First-principles data

crystal  space group  theory  computed energy band gap [eV]
orthorhombic LiMnO₄  Cmcm  DFT-HSE06  2.6
triclinic C₃H₃N₃S₃  P1̄  DFT-HSE06  3.0
orthorhombic Ba₃YBi₃  Cmce  DFT-HSE06  1.3
rhombohedral Ga₂Ge₂SeS  R3m  DFT-HSE06  0.9
triclinic MgAl₃B₃O₁₀  P1̄  DFT-HSE06  8.4
monoclinic La₂ThScNi₄  Pm  DFT-r2SCAN  0.0
rhombohedral SnSb₂Te₄  R3̄m  DFT-r2SCAN  0.5
trigonal Mg₃Sc₆Hf₂Te₁₆  P3̄m1  r2SCAN+rVV10  0.8
monoclinic Y₁₅CuTi₁₅MoO₅₆  C2  DFT-HSE06  1.8
orthorhombic Mn₂TiO₆  Pnnm  DFT-r2SCAN  1.2
scheelite-type TlTcO₄  -  DFT-HSE06  2.8
CaAlCrO4  Pnma  DFT-HSE06  5.0
trigonal YAgZnF₆  P3  DFT-r2SCAN  3.2
monoclinic RbTh₂(AsO₄)₃  C2/c  DFT-HSE06  6.2
Mg2MnN2  C2/m  r2SCAN+rVV10  0.3
rhombohedral Ge₂MoN₄  R3m  DFT-HSE06  1.3